Relaxed structures from a DFT study of N on O's site near the interface of amorphous SiO2 on amorphous InGaZnO4

They can include metastable forms and reference structures, such as a clean host or a free molecule. Learned potentials proposed many of the starting structures, and made any amorphous part.

A periodic cell (Ga40In40NO299Si70Zn40, charge +5), relaxed in HSE06:
490
Lattice="11 11 0 -11 11 0 0 0 26.3236" pbc="T T T"
O 4.757 10.311 0.046
Si -1.701 10.026 0.106
Si 9.409 10.177 0.119
O -4.155 15.558 0.066
O -3.394 9.977 0.234
O 7.752 10.125 0.228
O -6.374 10.329 0.323
O -1.193 11.484 0.395
O 6.729 12.92 0.389
Zn -2.101 13.077 0.372
O -4.261 12.9 0.461
O 4.658 14.779 0.546
Zn 0.481 16.815 0.496
O 1.655 18.44 0.527
Zn 0.467 5.8 0.573
O 1.547 7.504 0.558
O 9.967 11.63 0.626
Zn 8.759 13.197 0.609
O -6.369 14.695 0.636
O 1.962 2.449 0.719
O -9.105 10.341 0.735
Ga 6.273 11.181 0.69
O 2.13 13.502 0.673
O 2.135 10.447 0.811
Ga -4.742 11.163 0.768
In -5.546 5.798 0.921
In 5.42 5.839 0.96
O -1.422 17.068 1.009
O -1.439 5.953 1.058
O 6.687 7.527 1.089
O -0.913 20.077 1.106
O -4.247 7.405 1.168
O -1.016 9.003 1.188
In 0.865 0.907 1.629
In -2.329 18.666 1.81
Zn 2.994 3.737 1.904
Ga 0.893 8.748 1.926
Zn 3.041 14.881 1.878
Ga 1.007 19.725 1.851
In -2.3 7.529 1.994
O -1.846 14.193 1.958
O 1.104 15.75 2.115
O 1.082 4.772 2.225
In 1.878 12.023 2.157
O -1.845 3.077 2.26
O 6.038 10.862 2.461
Zn 4.557 9.459 2.639
Zn -6.453 9.61 2.649
O -4.888 10.927 2.559
O 4.326 5.504 2.667
Ga -0.255 14.607 2.727
O 4.348 16.494 2.668
O -8.32 8.644 2.832
Ga -0.317 3.753 2.922
O 2.654 8.509 2.858
O -0.002 18.552 3.045
O -0.103 7.519 3.143
O 0.71 10.302 3.115
O -10.381 10.386 3.11
Zn -3.031 13.325 3.116
O 6.038 13.959 3.187
O 3.497 10.982 3.334
O 0.465 13.044 3.336
O 0.645 2.178 3.428
O -7.475 11.134 3.369
O 3.17 13.565 3.353
O -4.767 13.92 3.502
O 8.189 8.613 3.592
Zn 7.871 13.583 3.592
O -7.491 13.969 3.613
Zn 3.664 7.06 3.725
Zn 3.657 18.133 3.665
O -2.818 8.556 3.764
Zn 7.403 10.355 3.805
Ga -5.594 15.523 3.831
Ga 5.561 15.617 3.805
Zn 0.843 16.944 3.752
Zn 0.817 5.979 3.904
Zn -3.631 10.297 3.921
In 5.035 12.29 3.911
O -4.063 16.637 3.881
O -3.956 5.703 4.023
Ga -8.781 10.105 4.102
In -5.973 12.335 4.053
O -5.873 8.348 4.182
O 5.148 8.316 4.169
Ga 2.211 9.91 4.152
O -2.463 11.866 4.241
O 8.579 11.863 4.256
O -0.651 15.54 4.347
O -0.715 4.625 4.533
In -0.373 0.685 4.694
Ga 2.203 2.363 4.703
In -0.381 11.638 4.666
In -1.037 19.237 4.715
Zn 6.824 7.453 4.751
Zn -4.211 7.478 4.867
In -1.031 8.22 4.885
O 2.395 17.273 4.862
O 2.399 6.263 4.965
Ga 2.568 13.266 5.076
In -2.566 15.976 5.102
O 6.19 11.011 5.241
O -4.874 10.98 5.355
O 1.748 11.637 5.353
O -9.232 11.691 5.387
In -2.636 5.042 5.523
O 4.758 15.686 5.461
O 4.791 4.869 5.553
O 7.313 14.202 5.61
O 2.688 9.088 5.706
O -8.4 9.157 5.653
O -0.391 20.877 5.709
O -0.216 9.852 5.767
O 4.286 12.987 5.828
O -2.408 17.989 5.756
Zn -6.045 9.315 5.909
Zn 5.044 9.424 5.857
O 1.758 3.633 5.983
O -6.445 13.119 6.023
O -2.354 7.052 6.061
O 1.855 14.645 6.093
O 0.148 18.129 6.096
Ga 3.044 4.963 6.237
O 0.224 7.078 6.219
O -3.655 14.324 6.209
Zn -0.111 14.629 6.15
Ga 3.098 16.066 6.187
O -0.99 12.89 6.306
O -0.942 1.862 6.356
Zn -0.165 3.684 6.351
In -3.229 12.197 6.369
In 7.848 12.225 6.364
Ga 1.868 18.641 6.437
Ga 1.95 7.596 6.501
Ga 5.613 14.562 6.705
O 6.141 7.984 6.824
Ga -5.533 14.612 6.772
O -4.816 7.936 6.886
O -1.544 15.802 7.043
O -2.692 10.345 7.073
In 1.963 10.541 7.189
In -8.973 10.568 7.253
O -1.526 4.8 7.366
O 3.115 6.442 7.428
O 8.159 10.305 7.364
Ga -6.392 11.954 7.443
O 2.928 17.44 7.375
Ga -1.058 17.605 7.392
O 4.295 10.224 7.504
Zn 10.018 10.169 7.486
Ga 4.482 12.046 7.528
Ga -0.983 6.68 7.586
Zn -0.899 9.856 7.619
O -6.725 10.15 7.565
O 6.116 12.874 7.608
O -4.384 4.921 7.671
Zn 5.141 6.658 7.834
Ga -3.493 8.866 7.759
O 3.805 3.972 7.89
Ga 7.405 8.724 7.93
O 3.977 14.922 7.877
Ga -2.972 15.006 7.995
O -4.708 15.822 8.031
O 2.739 12.309 8.065
O -4.759 12.455 8.068
O 1.573 19.686 8.147
O 1.652 8.671 8.21
O -8.079 12.231 8.231
Zn -0.595 12.722 8.273
Zn -0.653 1.757 8.413
Zn -5.297 6.617 8.357
O -10.662 11.082 8.447
O 0.34 11.05 8.445
O -1.799 8.185 8.478
O 8.441 13.181 8.463
Ga 2.411 14.041 8.459
O -2.316 18.467 8.524
Ga 2.458 2.945 8.636
Ga -3.041 4.003 8.628
O 0.598 14.329 8.647
O 0.615 3.269 8.737
O -2.355 13.448 8.739
O 0.261 17.212 8.718
O 0.379 6.2 8.862
In 2.238 17.962 9.317
In 2.295 6.999 9.425
O 4.361 7.73 9.386
O -4.135 9.265 9.45
Ga 6.739 12.536 9.446
O -6.655 7.588 9.481
O 6.814 9.148 9.644
In -6.311 9.549 9.635
In 4.73 9.727 9.593
Ga -0.202 15.697 9.604
Ga -0.177 4.675 9.685
O 4.978 11.792 9.674
Zn -5.959 15.357 9.725
Zn 4.793 15.043 9.773
O -2.1 15.861 9.776
Ga -4.585 12.284 9.933
Zn 0.833 20.621 9.934
O -2.017 4.795 9.967
Zn 1.038 9.689 9.98
O 6.599 14.349 9.958
Ga -2.844 17.57 10.146
O 3.09 13.984 10.253
O -6.07 11.394 10.398
O -7.865 13.963 10.371
O -4.574 17.147 10.44
O -4.645 6.237 10.485
O -4.739 14.079 10.455
O 3.483 16.525 10.465
O 3.63 5.642 10.605
In -2.367 9.018 10.581
O -8.329 10.043 10.729
O 2.91 10.108 10.745
O -0.676 10.217 10.756
O 10.244 10.362 10.812
In -2.729 14.014 10.824
O 7.587 11.721 10.855
Ga 4.941 6.955 11.039
In 8.282 9.747 11.032
O 1.265 18.891 10.998
O -3.181 11.924 11.08
In -7.933 12.036 11.121
In 3.224 12.116 11.055
O 1.464 7.984 11.169
O 0.625 4.907 11.344
Ga -3.069 5.688 11.251
Ga -6.256 6.633 11.308
O 0.531 15.988 11.26
O -1.251 2.437 11.5
O -0.926 13.567 11.512
Zn 2.402 15.298 11.492
O -1.986 18.425 11.505
Zn 2.51 4.318 11.554
O -1.904 7.1 11.601
Ga -0.439 11.782 11.732
Ga -0.445 0.822 11.92
In 7.724 13.55 11.943
O 1.309 12.307 11.993
O 1.244 1.509 12.105
O 4.755 8.449 12.106
O -6.391 8.348 12.157
In 0.051 17.827 12.322
In 0.246 6.805 12.383
O -3.281 9.306 12.424
O 5.672 13.385 12.37
In -8.487 8.827 12.526
Zn -0.386 3.764 12.618
O -3.45 4.547 12.623
In 2.723 8.917 12.763
Zn 0.049 14.766 12.792
O -4.586 15.694 12.788
O 7.545 9.378 12.942
Zn -3.159 11.376 12.971
O 4.458 16.587 13.013
Ga -4.964 9.007 13.115
O 3.637 11.938 13.117
O -7.381 12.157 13.144
O 4.588 5.664 13.217
O -1.126 11.016 13.329
N -5.619 15.555 13.326
O -5.038 10.821 13.426
O 9.884 10.901 13.439
O 2.217 15.216 13.395
O 2.134 17.872 13.371
O 2.463 4.143 13.522
O 2.247 6.823 13.466
Zn -2.392 7.831 13.474
Zn -2.58 18.709 13.471
O -0.54 8.356 13.615
Ga 5.761 9.081 13.602
Si 5.124 12.435 13.597
O -0.879 16.357 13.606
O -0.71 5.436 13.666
O -0.695 19.232 13.735
O -9.681 9.938 13.766
O 5.957 11.047 13.762
O 1.312 10.16 13.886
In 5.859 15.17 13.912
Si 3.005 16.58 13.865
Si 3.059 5.561 14.05
Zn 7.903 11.079 14.039
In 1.887 2.05 14.069
Si -0.277 9.857 14.132
In 1.777 12.354 14.069
O 8.25 13.008 14.065
O -0.128 2.662 14.2
Si -6.29 11.545 14.164
O -0.103 13.457 14.192
Si -0.217 20.72 14.175
O -4.271 7.736 14.263
O -2.876 12.98 14.336
O 6.602 7.486 14.395
O 4.083 9.156 14.557
O -7.015 10.205 14.83
O 5.124 13.467 14.808
Si -1.526 2.51 15.021
O -5.812 12.732 15.079
Si -1.442 13.374 15.059
Si -1.222 5.406 15.205
Si -1.219 16.336 15.193
O -2.323 6.616 15.348
In -4.362 14.031 15.444
O 3.405 16.575 15.428
O -4.663 5.333 15.456
Si -3.972 6.733 15.539
O -2.36 17.466 15.452
O -1.913 3.993 15.553
O 3.416 5.632 15.602
O -1.852 14.878 15.594
O -4.552 15.998 15.568
Si -4 17.49 15.637
O -0.846 9.924 15.656
O -0.64 20.937 15.741
O -8.69 12.891 15.998
O 2.123 12.859 15.954
Si 4.086 9.608 16.142
O 0.09 16.591 16.07
O -1.227 1.498 16.235
O 0.037 5.647 16.174
O 5.421 10.492 16.343
O -1.166 12.435 16.328
Si -7.017 9.893 16.436
O 7.924 10.754 16.456
O 2.784 10.431 16.582
Si 9.543 10.964 16.683
O -6.828 8.356 16.806
O -3.115 10.833 16.806
Si -1.495 10.913 16.758
O -4.338 7.471 16.916
O -5.658 10.591 16.92
O 6.608 7.163 17.041
Si 3.628 16.119 16.98
Si 3.563 5.084 17.121
O 4.247 8.338 17.102
O -8.329 10.512 17.112
O -6.539 14.729 17.07
O 4.44 14.746 17.053
Si 2.519 11.936 17.19
Si 6.538 11.156 17.281
Si -8.574 12.105 17.37
O 6.343 12.754 17.396
O -4.668 12.938 17.509
Si -4.422 11.281 17.618
O 2.14 15.959 17.615
Si 0.612 16.472 17.596
O 2.066 4.845 17.679
Si 0.554 5.457 17.687
Si -5.738 7.564 17.734
Si 5.272 7.406 17.922
Si 5 13.527 17.928
O 4.507 17.151 17.885
O 3.847 12.401 17.991
O 4.413 6.048 18.095
Si -6.082 13.61 18.136
O -0.909 10.623 18.217
O 9.97 10.772 18.211
O 0.546 17.964 18.225
O 1.127 1.306 18.28
O 0.581 6.936 18.337
O 1.363 11.893 18.308
O -7.274 12.565 18.264
O -0.376 15.487 18.421
O -0.448 4.49 18.505
O 6.532 10.51 18.759
Si -0.14 0.79 19.114
O -5.268 8.298 19.113
Si -0.01 11.664 19.088
O -4.437 10.861 19.165
O -0.886 13.017 19.235
O 5.801 8.048 19.311
O -1.081 2.06 19.444
O 5.366 14.095 19.402
O -5.617 14.223 19.534
O 2.577 19.082 19.561
O 2.599 8.061 19.654
Si -0.626 14.533 19.706
Si 1.117 18.377 19.668
Si -0.714 3.581 19.817
Si 1.142 7.366 19.779
Si 5.889 9.572 19.904
Si -5.168 9.673 20.001
O 4.351 9.923 20.282
O -6.723 9.968 20.339
O -10.631 11.048 20.435
O 3.152 15.115 20.414
O 0.132 19.42 20.415
O 3.112 4.053 20.522
O 0.17 8.419 20.519
O 0.277 11.055 20.543
O 1.276 17.038 20.547
O 0.69 14.503 20.63
Si 4.722 14.872 20.644
O -1.884 15.061 20.603
O 0.63 3.517 20.705
O -1.914 4.192 20.73
O 1.296 6.032 20.666
Si -7.697 8.781 20.837
Si -6.315 14.921 20.804
Si 3.329 8.831 20.884
O 5.362 16.351 20.86
O 5.267 5.415 20.982
Si 1.769 15.6 21.061
Si 1.734 4.574 21.161
O 6.704 9.727 21.28
Si 0.607 20.709 21.284
O -4.411 9.626 21.414
Si 0.616 9.73 21.376
O -6.919 7.622 21.669
O -8.849 9.484 21.717
O 2.193 9.606 21.724
O 4.048 7.706 21.814
O 4.928 14.012 21.997
Si -5.964 6.383 22.058
O -6.062 14.033 22.119
Si 4.997 6.46 22.178
Si -2.182 15.006 22.191
Si -2.219 3.955 22.294
O -4.54 6.967 22.512
O 7.505 14.015 22.52
O -3.47 14.095 22.52
O 6.44 7.027 22.572
O 1.899 15.729 22.663
O -0.192 20.852 22.652
O 1.884 4.681 22.763
O -2.089 7.996 22.822
O -0.162 9.784 22.773
Si 6.746 10.389 22.77
O 6.02 11.827 22.825
Si -4.277 10.356 22.868
O -4.884 11.856 22.875
O -0.838 14.481 22.92
O -2.442 16.482 22.85
O -2.114 19.116 22.947
O -0.885 3.389 23.004
Si -4.864 13.45 23.029
Si 6.066 13.421 22.962
O -2.488 5.37 23.084
O -2.679 10.551 23.106
O 8.32 10.682 23.056
Si -3.133 6.858 23.239
Si -3.116 17.899 23.238
O 4.365 16.532 23.285
O 4.325 5.593 23.404
Si -1.573 9.426 23.414
Si 9.436 9.579 23.393
O 6.129 9.441 23.906
Si 2.922 16.037 23.855
Si 2.887 5.052 23.954
O -4.955 9.483 24.026
O 5.75 13.861 24.498
Si -0.444 14.486 24.485
Si -0.447 3.409 24.558
O -5.181 13.88 24.568
O 2.958 14.673 24.745
O 2.411 17.32 24.725
O 0.72 2.307 24.768
O 2.326 6.315 24.814
O 0.699 13.382 24.773
O 2.951 3.683 24.855
O -3.353 6.926 24.856
O -3.358 17.872 24.857
O -1.375 9.331 25.009
O -1.212 20.703 24.964
O -8.094 9.065 25.102
O 2.836 9.071 25.088
O 2.954 11.907 25.087
O -0.137 15.954 25.139
O -0.111 4.889 25.178
O -8.037 11.896 25.197
O -1.902 14.208 25.203
O -1.856 3.131 25.345
Si 2.207 2.345 25.417
Si 2.211 13.357 25.376
In -2.263 5.267 25.647
In 6.186 8.423 25.601
Si 2.745 7.576 25.746
In -4.705 8.392 25.682
In -2.304 16.239 25.708
Si 2.835 18.542 25.695
Si 3.149 10.479 25.875
Si -7.892 10.446 25.959
Si 5.943 14.227 26.049
Si -5.059 14.204 26.141
O -6.608 7.261 26.167
O 4.311 7.282 26.204
O -4.104 4.542 26.278

A periodic cell (Ga40In40NO299Si70Zn40, charge +4, net moment 1 μB), relaxed in HSE06:
490
Lattice="11 11 0 -11 11 0 0 0 26.3236" pbc="T T T"
O 4.781 10.316 0.014
O -4.159 15.559 0.049
Si -1.703 10.024 0.105
Si 9.399 10.165 0.131
O -3.395 9.971 0.229
O 7.743 10.124 0.245
O -6.368 10.329 0.298
O -1.202 11.486 0.386
O -4.27 12.898 0.427
O 6.733 12.917 0.389
Zn -2.11 13.078 0.378
O 4.665 14.771 0.544
Zn 0.479 16.809 0.515
O 1.647 18.44 0.535
Zn 0.47 5.8 0.581
O 1.55 7.507 0.56
O 9.965 11.621 0.621
Zn 8.76 13.191 0.598
O -6.373 14.697 0.618
O 1.957 2.447 0.71
O -9.099 10.343 0.733
Ga 6.269 11.185 0.715
O 2.151 13.503 0.693
O 2.176 10.463 0.826
Ga -4.747 11.162 0.759
In -5.55 5.789 0.927
In 5.417 5.842 0.947
O -1.425 17.06 1.02
O -1.438 5.946 1.057
O 6.691 7.521 1.089
O -0.923 20.067 1.119
O -4.247 7.393 1.163
O -1.017 9.004 1.188
In 0.863 0.901 1.621
In -2.334 18.649 1.836
Zn 2.995 3.735 1.899
Ga 0.894 8.734 1.95
Zn 3.042 14.876 1.912
Ga 0.996 19.718 1.869
In -2.297 7.526 1.989
O -1.851 14.191 1.964
O 1.096 15.742 2.13
O 1.071 4.763 2.224
In 1.893 12.02 2.182
O -1.868 3.067 2.255
O 6.02 10.85 2.479
O -4.887 10.922 2.549
O 4.332 5.498 2.657
Zn 4.543 9.452 2.686
Zn -6.438 9.592 2.679
Ga -0.261 14.596 2.742
O 4.331 16.474 2.669
O -8.328 8.631 2.838
Ga -0.34 3.752 2.912
O 2.646 8.506 2.879
O -0.117 7.509 3.138
O 0.717 10.303 3.112
Zn -3.028 13.32 3.129
O -0.018 18.544 3.063
O 0.619 21.378 3.101
O 6.019 13.932 3.192
O 0.456 13.029 3.338
O 0.619 2.167 3.408
O 3.489 10.979 3.376
O -7.463 11.109 3.378
O 3.165 13.565 3.401
O -4.769 13.918 3.485
O 8.178 8.596 3.614
Zn 7.857 13.56 3.594
O -7.503 13.934 3.593
Zn 3.66 7.047 3.738
Zn 3.638 18.117 3.674
O -2.835 8.545 3.752
Zn 7.382 10.33 3.83
Ga -5.572 15.531 3.818
Ga 5.54 15.59 3.813
Zn 0.825 16.933 3.767
Zn 0.79 5.965 3.929
Zn -3.629 10.293 3.919
O -4.041 16.637 3.884
O -3.98 5.678 4.022
In 5.032 12.275 3.964
Ga -8.787 10.1 4.105
In -5.977 12.337 4.056
O -5.881 8.318 4.188
O 5.14 8.301 4.193
Ga 2.192 9.908 4.187
O -2.463 11.86 4.244
O 8.562 11.841 4.258
O -0.656 15.53 4.364
O -0.749 4.619 4.518
In -0.388 0.674 4.686
Ga 2.171 2.365 4.673
In -0.377 11.629 4.68
In -1.053 19.223 4.742
Zn 6.806 7.44 4.792
Zn -4.211 7.458 4.873
In -1.058 8.203 4.884
O 2.377 17.261 4.872
O 2.384 6.263 4.959
Ga 2.587 13.25 5.133
In -2.57 15.966 5.134
O -4.883 10.958 5.338
O 6.177 10.981 5.271
O 1.751 11.63 5.398
O -9.238 11.692 5.372
O 4.783 4.882 5.519
In -2.671 5.015 5.53
O 4.738 15.658 5.466
O 7.284 14.163 5.614
O -8.419 9.148 5.655
O 2.71 9.079 5.721
O -0.182 9.82 5.726
O -0.383 20.87 5.706
O -2.422 17.98 5.788
O 1.729 3.654 5.917
Zn -6.035 9.302 5.91
Zn 5.003 9.408 5.908
O 4.297 12.963 5.898
O -2.383 7.035 6.047
O -6.388 13.126 6.028
O 1.857 14.632 6.137
O 0.127 18.122 6.128
Ga 3.033 4.967 6.231
O 0.206 7.053 6.198
O -3.665 14.323 6.234
Zn -0.113 14.623 6.172
Ga 3.092 16.067 6.202
O -0.953 1.857 6.341
Zn -0.17 3.684 6.348
O -0.993 12.883 6.305
In -3.224 12.174 6.375
In 7.841 12.206 6.387
Ga 1.925 7.598 6.509
Ga 1.847 18.643 6.452
Ga 5.583 14.516 6.718
O 6.128 7.977 6.838
Ga -5.55 14.665 6.771
O -4.819 7.926 6.898
O -2.652 10.286 6.98
O -1.545 15.789 7.067
In 2.019 10.524 7.243
In -8.956 10.577 7.247
O -1.546 4.781 7.343
O 3.114 6.463 7.412
O 8.179 10.274 7.352
Ga -6.366 11.947 7.428
O 2.908 17.441 7.384
Ga -1.082 17.595 7.429
Zn 10.037 10.175 7.489
Ga -0.978 6.649 7.589
Zn -0.861 9.82 7.585
O -6.736 10.14 7.551
O 4.277 10.179 7.591
O -4.388 4.892 7.655
Ga -3.467 8.851 7.74
Ga 4.507 11.988 7.654
O 6.124 12.845 7.661
O 3.771 3.976 7.817
Zn 5.081 6.735 7.909
Ga 7.4 8.711 7.937
O 3.98 14.939 7.897
O -4.694 12.292 8.046
Ga -2.984 14.991 8.017
O -4.705 15.854 8.043
O 2.756 12.309 8.14
O 1.614 8.645 8.198
O -8.047 12.239 8.221
O 1.566 19.691 8.156
Zn -0.578 12.704 8.271
Zn -0.635 1.773 8.388
Zn -5.278 6.597 8.361
O 0.344 11.034 8.426
O -10.64 11.098 8.433
O -1.786 8.166 8.465
O 8.454 13.166 8.474
Ga 2.416 14.055 8.469
Ga 2.478 2.958 8.65
Ga -3.037 3.989 8.62
O -2.366 18.42 8.559
O 0.623 3.272 8.712
O -2.331 13.428 8.735
O 0.599 14.326 8.663
O 0.25 17.216 8.747
O 0.383 6.161 8.827
In 2.236 17.965 9.329
In 2.304 6.959 9.431
O -4.103 9.294 9.426
O -6.651 7.588 9.473
O 4.369 7.681 9.504
Ga 6.755 12.529 9.503
O 6.837 9.154 9.646
In -6.284 9.542 9.61
Ga -0.214 15.69 9.617
Ga -0.161 4.662 9.715
O 5.005 11.743 9.736
In 4.745 9.651 9.811
Zn 4.808 15.056 9.79
Zn -5.844 15.471 9.787
O -2.116 15.853 9.792
O -2.017 4.807 9.944
Ga -4.54 12.212 9.902
Zn 0.842 20.621 9.914
Zn 1.007 9.64 9.983
O 6.612 14.353 9.966
Ga -2.91 17.543 10.198
O -4.691 14.036 10.282
O 3.105 14.01 10.268
O -6.041 11.367 10.413
O -7.901 13.926 10.383
O 3.606 5.561 10.477
O -4.646 6.24 10.461
O 3.479 16.543 10.48
In -2.351 9.012 10.583
O -8.324 10.024 10.716
O -0.685 10.243 10.75
O 10.22 10.339 10.745
O -4.602 17.089 10.652
O 2.83 10.139 10.769
In -2.724 13.991 10.813
O 7.656 11.758 10.906
In 8.275 9.737 11.02
In 3.182 12.132 11.041
O 1.262 18.903 11.018
O 1.451 7.967 11.125
O -3.181 11.918 11.117
In -7.921 12.022 11.082
Ga -3.051 5.71 11.23
O 0.666 4.919 11.328
Ga -6.251 6.654 11.299
Ga 4.84 6.822 11.338
O 0.537 15.984 11.265
O -1.195 2.515 11.513
O -0.93 13.577 11.526
Zn 2.414 15.311 11.518
O -1.994 18.407 11.525
Zn 2.624 4.311 11.614
O -1.899 7.114 11.588
Ga -0.439 11.793 11.743
Ga -0.519 0.834 11.799
O 1.21 1.367 12.048
O 4.786 8.655 12.003
O 1.294 12.367 12.012
In 7.782 13.63 11.961
O -6.389 8.365 12.153
In 0.039 17.818 12.303
In 0.308 6.796 12.428
O -3.288 9.297 12.415
O 5.716 13.433 12.38
In -8.485 8.864 12.524
O -3.473 4.611 12.623
N -5.703 14.937 12.564
Zn -0.09 3.723 12.688
In 2.71 8.973 12.768
Zn 0.053 14.761 12.801
O 7.568 9.427 12.934
O 4.484 6.093 13.034
Zn -3.154 11.36 13.005
O -4.631 14.819 12.955
O 4.459 16.639 13.023
Ga -4.956 8.99 13.121
O -7.428 11.974 13.124
O 3.638 11.997 13.098
O -1.141 11.034 13.333
O 9.89 10.925 13.389
O 2.217 15.29 13.417
O 2.143 17.95 13.41
O 2.425 4.434 13.482
Zn -2.387 7.815 13.459
O -5.019 10.786 13.506
Zn -2.578 18.743 13.469
O -0.694 5.408 13.643
O 2.126 7.082 13.589
O -0.556 8.388 13.598
Ga 5.749 9.144 13.569
Si 5.126 12.481 13.586
O -0.855 16.364 13.607
O -0.654 19.265 13.707
O -9.69 10.058 13.84
O 5.956 11.094 13.754
Si 3.146 5.818 13.922
O 1.292 10.217 13.896
In 5.849 15.203 13.902
Si 3.013 16.646 13.883
Zn 7.895 11.127 13.973
Si -0.289 9.876 14.136
In -9.323 12.331 14.094
In 1.78 12.368 14.087
O 8.276 13.029 14.063
O -0.066 2.553 14.223
Si -6.301 11.512 14.184
O -0.1 13.475 14.219
Si -0.261 20.753 14.167
O -4.276 7.729 14.277
O 6.609 7.588 14.375
O -2.864 12.958 14.382
O 4.088 9.217 14.55
O 5.104 13.505 14.803
O -7.046 10.198 14.89
Si -1.486 2.5 15.016
O -5.852 12.763 15.018
Si -1.439 13.387 15.089
Si -1.194 5.408 15.177
Si -1.233 16.356 15.185
O -2.315 6.603 15.307
In -4.391 14.062 15.377
O -4.568 16.029 15.369
O 3.422 16.632 15.446
O -2.38 17.492 15.385
O -1.85 3.984 15.545
O -4.654 5.322 15.473
O 3.516 5.788 15.514
Si -3.953 6.72 15.539
O -1.858 14.9 15.597
Si -4.036 17.511 15.551
O -0.853 9.946 15.663
O -0.686 20.958 15.725
O -8.734 12.694 15.952
O 2.137 12.885 15.969
Si 4.088 9.642 16.135
O 0.061 16.631 16.085
O 0.03 5.702 16.164
O -1.235 1.5 16.256
O 5.402 10.555 16.341
O -1.137 12.461 16.364
Si -6.986 9.875 16.489
O 7.905 10.765 16.488
O 2.779 10.449 16.596
Si 9.512 10.974 16.701
O -6.76 8.339 16.821
O -3.099 10.864 16.831
Si -1.481 10.935 16.773
O -4.282 7.439 16.939
O -5.633 10.612 16.918
Si 3.594 5.149 16.983
O 6.602 7.121 16.995
O -6.513 14.771 16.962
Si 3.634 16.151 16.991
O 4.277 8.381 17.099
O 4.418 14.762 17.057
O -8.284 10.445 17.235
Si 2.525 11.955 17.201
Si 6.52 11.189 17.29
Si -8.571 12.048 17.39
O 6.345 12.79 17.404
O -4.674 12.97 17.473
O 2.104 4.861 17.559
Si 0.598 5.467 17.643
Si -4.411 11.323 17.622
O 2.139 16.009 17.615
Si 0.601 16.497 17.601
Si -5.679 7.547 17.755
Si 5.283 7.406 17.889
Si 4.997 13.553 17.931
O 4.538 17.149 17.917
O 3.852 12.42 18.009
O 4.41 6.059 18.053
Si -6.091 13.67 18.06
O -0.891 10.63 18.229
O 9.976 10.763 18.217
O -7.277 12.621 18.212
O 0.524 17.981 18.248
O 1.147 1.275 18.317
O 0.624 6.931 18.331
O 1.371 11.923 18.323
O -0.366 15.49 18.426
O -0.382 4.486 18.484
O 6.512 10.541 18.767
Si -0.145 0.786 19.127
O -5.216 8.307 19.122
Si 0.001 11.675 19.1
O -4.437 10.899 19.171
O 5.829 8.049 19.278
O -0.886 13.022 19.257
O -1.074 2.073 19.422
O 5.371 14.126 19.402
O -5.636 14.287 19.461
O 2.576 19.082 19.568
O 2.621 8.041 19.674
Si -0.616 14.54 19.714
Si 1.113 18.385 19.686
Si -0.687 3.591 19.794
Si 1.156 7.36 19.779
Si 5.896 9.565 19.892
Si -5.147 9.691 19.998
O 4.362 9.908 20.291
O -6.708 9.967 20.32
O 3.16 15.139 20.424
O 0.137 19.43 20.44
O 3.112 4.071 20.522
O 0.185 8.426 20.505
O -10.675 11.059 20.471
O 0.292 11.064 20.553
O 0.703 14.506 20.634
O -1.866 15.079 20.616
O 1.27 17.046 20.565
O 0.64 3.507 20.707
O -1.891 4.207 20.704
O 1.277 6.032 20.681
Si 4.73 14.889 20.651
Si -7.69 8.792 20.831
Si -6.31 14.942 20.764
Si 3.34 8.823 20.898
O 5.373 16.365 20.875
O 5.27 5.432 20.971
Si 1.773 15.608 21.071
Si 1.732 4.575 21.165
O 6.72 9.716 21.267
Si 0.612 20.72 21.305
O -4.399 9.643 21.415
Si 0.626 9.729 21.374
O -6.92 7.634 21.673
O -8.832 9.518 21.705
O 2.201 9.604 21.73
O 4.059 7.709 21.842
O 4.935 14.017 21.997
Si -5.964 6.397 22.068
O -6.029 14.029 22.059
Si 5.004 6.455 22.185
Si -2.165 15.009 22.203
Si -2.209 3.969 22.267
O -4.545 6.987 22.526
O 7.514 14.027 22.492
O -3.45 14.092 22.521
O 6.45 7.013 22.582
O 1.902 15.73 22.674
O -0.158 20.835 22.694
O 1.881 4.682 22.767
O -2.09 8.007 22.816
O -0.155 9.779 22.769
Si 6.771 10.386 22.753
O 6.047 11.828 22.805
Si -4.267 10.365 22.872
O -4.879 11.862 22.88
Si 6.084 13.423 22.95
O -0.821 14.48 22.932
O -2.429 16.478 22.875
O -2.102 19.111 22.937
O -0.883 3.403 22.993
O 8.348 10.681 23.028
Si -4.857 13.459 23.008
O -2.489 5.382 23.055
O -2.668 10.562 23.11
Si -3.13 6.866 23.235
Si -3.106 17.9 23.248
O 4.363 16.543 23.292
O 4.33 5.578 23.402
Si -1.567 9.431 23.414
Si 9.447 9.571 23.397
O 6.168 9.439 23.895
Si 2.923 16.042 23.865
Si 2.888 5.053 23.955
O -4.943 9.485 24.026
Si -0.448 3.415 24.548
O -5.195 13.902 24.54
O 5.773 13.857 24.489
Si -0.435 14.488 24.5
O 2.407 17.322 24.733
O 0.717 2.309 24.755
O 2.334 6.322 24.812
O 0.709 13.387 24.798
O 2.965 14.679 24.756
O 2.947 3.682 24.852
O -3.342 6.926 24.853
O -3.343 17.887 24.866
O -1.37 9.329 25.008
O -1.237 20.684 24.976
O -8.099 9.061 25.102
O 2.836 9.081 25.091
O 2.965 11.918 25.089
O -0.131 15.958 25.149
O -0.112 4.892 25.174
O -8.042 11.895 25.186
O -1.896 14.211 25.21
O -1.855 3.13 25.335
Si 2.203 2.343 25.41
Si 2.224 13.364 25.394
In -2.261 5.266 25.647
In 6.197 8.446 25.61
Si 2.748 7.585 25.747
In -4.708 8.389 25.683
In -2.302 16.244 25.712
Si 2.829 18.543 25.706
Si 3.166 10.488 25.875
Si -7.892 10.446 25.953
Si 5.951 14.224 26.044
Si -5.066 14.208 26.118
O -6.613 7.259 26.177
O 4.314 7.293 26.2
O -4.101 4.542 26.273
